Simulation summary

- a free-standing (101) film of 6 cation layers cut from tetragonal (P42/nmc) HfO2, indexed on a 3.6 × 3.6 × 5.2 Å cell, bare, doped with 2 Sm for Hf and 1 O vacancy per 45 Å² cell, dopants in the second cation layer: one-shot HSE06 on r2SCAN+rVV10 orbitals and geometries (remark: the same calculation in r2SCAN+rVV10 missed its lab check; the doped film is only metastable; the doped film is only metastable with the dopants in the middle) segregation energy from the film's middle (negative if favorable) -0.513 eV per Sm